DFT results

With r2SCAN meta-GGA, we obtain for a Zn atom (bonded to 4 O; 3.58 Å from the defect) at an O vacancy (charge 0; the missing O was bonded to 2 In and 2 Zn; nearest metals Zn at 1.7 Å, In at 1.8 Å, In at 2.5 Å, Zn at 2.6 Å and Zn at 3.5 Å) in amorphous In-Ga-Zn-O (In:Ga:Zn = 1:1:2) (remark: such values missed their lab check; a learned potential made the glass; the sign means little, as η is near 1) a quadrupole coupling C_Q of ⁶⁷Zn of 20.2 MHz and a field-gradient asymmetry η of 0.96.
Calculations on a Zn atom (bonded to 4 O at 1.93 to 1.96 Å) in a-InGaZnO4 (defect-free, quenched sample 5) with LAK on r2SCAN geometries (remark: such values missed their lab check; a learned potential made the glass) yield a quadrupole coupling C_Q of ⁶⁷Zn of -13.5 MHz.
Calculations on a Zn atom (bonded to 4 O; 3.99 Å from the defect) at interstitial H (charge -1; as H on metal; nearest metals Zn at 1.6 Å, In at 2.1 Å, Ga at 2.4 Å, Ga at 3.1 Å and Ga at 3.2 Å) in amorphous In-Ga-Zn-O (In:Ga:Zn = 1:3:2) with LAK on r2SCAN geometries (remark: such values missed their lab check; a learned potential made the glass; usually not the lowest form at this charge; includes a lasting rearrangement of the glass) yield a quadrupole coupling C_Q of ⁶⁷Zn of -12.0 MHz.
With LAK on r2SCAN geometries, we obtain for a Zn atom (bonded to 5 O; 3.59 Å from the defect) at an O vacancy holding two H (charge 0; as two H on metals; the missing O was bonded to 1 In, 2 Ga and 1 Zn; nearest metals Zn at 1.9 Å, Ga at 2.0 Å, In at 2.2 Å, Ga at 3.0 Å and Ga at 3.2 Å) in amorphous In-Ga-Zn oxide (In:Ga:Zn = 1:2:1) (remark: such values missed their lab check; a learned potential made the glass; includes a lasting rearrangement of the glass) a quadrupole coupling C_Q of ⁶⁷Zn of -23.3 MHz.
With HSE06 on r2SCAN geometries, we obtain for a Zn atom (bonded to 4 O; 3.54 Å from the defect) at an O vacancy holding two H (charge 0; as two H on metals; the missing O was bonded to 1 Ga and 3 Zn; nearest metals Ga at 1.9 Å, Zn at 2.0 Å, Zn at 2.0 Å, Zn at 2.3 Å and Ga at 3.4 Å) in amorphous In-Ga-Zn-O (In:Ga:Zn = 1:3:6) (remark: such values missed their lab check; a learned potential made the glass) a quadrupole coupling C_Q of ⁶⁷Zn of 19.6 MHz.
With HSE06 on r2SCAN geometries, we obtain for a Zn atom (bonded to 4 O; 3.67 Å from the defect) at interstitial H (charge +1; as a hydroxyl; nearest metals Zn at 2.5 Å, Zn at 2.5 Å, Zn at 2.5 Å, Zn at 2.9 Å and Ga at 2.9 Å) in amorphous gallium zinc oxide with an atomic Ga:Zn ratio of 1:2 (remark: such values missed their lab check; a learned potential made the glass) a quadrupole coupling C_Q of ⁶⁷Zn of -24.8 MHz.
Calculations on a Zn atom (bonded to 4 O at 1.93 to 2.01 Å) in amorphous indium zinc oxide with an atomic In:Zn ratio of 1:1 (defect-free, quenched sample 3) with r2SCAN with semicore states (remark: such values missed their lab check; a learned potential made the glass) yield a quadrupole coupling C_Q of ⁶⁷Zn of -17.8 MHz.
With HSE06 on r2SCAN geometries, we obtain for a Zn atom (bonded to 4 O; 3.64 Å from the defect) at an O vacancy (charge +2; the missing O was bonded to 4 Zn; nearest metals Zn at 2.0 Å, Zn at 2.4 Å, Zn at 2.4 Å, Zn at 2.5 Å and Zn at 3.2 Å) in amorphous indium zinc oxide with an atomic In:Zn ratio of 1:5 (remark: such values missed their lab check; a learned potential made the glass; includes a lasting rearrangement of the glass) a quadrupole coupling C_Q of ⁶⁷Zn of 23.2 MHz.